Computed values

1. Ga9Cu2Ca3 (space group Immm), Si on the Ga site (6-fold site), 11.1% Si substitution: r²SCAN unit-cell parameter a 4.209 Å, length of lattice vector b 9.741 Å, lattice parameter c 12.37 Å, average distance from the dopant site to its 6 nearest neighbors 2.619 Å, ΔV/V (per-atom volumes) -0.059 %
2. ordered Hf0.25Zr0.75N (space group C2/m), C on the N site (next to 1 Hf and 5 Zr), 6.25% C substitution: r²SCAN unit-cell parameter a 10.73 Å, length of lattice vector b 3.233 Å, lattice parameter c 5.615 Å, average distance from the dopant site to its 6 nearest neighbors 2.268 Å, ΔV/V (per-atom volumes) 0.567 %
3. Au2AgInSb (space group P3m1): r²SCAN unit-cell parameter a 4.312 Å, lattice parameter c 6.999 Å
4. AlCoLa (space group Pbcm): r²SCAN unit-cell parameter a 5.660 Å, length of lattice vector b 7.723 Å, lattice parameter c 5.428 Å
5. ScNaP2S6 (space group Fdd2), Bi on the S site (site 2 of 3), 1-in-24 replacement: HSE06 unit-cell parameter a 8.316 Å, length of lattice vector b 11.48 Å, lattice parameter c 21.98 Å, average nearest-neighbor distance at the doped site 2.584 Å, ΔV/V (per-atom volumes) 0.967 %
6. Ti4Sr4O11 (space group Pmm2), P on the O site (site 1 of 5), 1-in-22 replacement: r²SCAN unit-cell parameter a 5.545 Å, length of lattice vector b 8.250 Å, lattice parameter c 5.551 Å, average distance from the dopant site to its 2 nearest neighbors 2.363 Å, ΔV/V (per-atom volumes) 5.889 %
7. Co4FeNb (space group F-43m): r²SCAN unit-cell parameter a 6.626 Å
8. GaNi6Mn (space group P4/mmm): r²SCAN unit-cell parameter a 3.555 Å, lattice parameter c 7.040 Å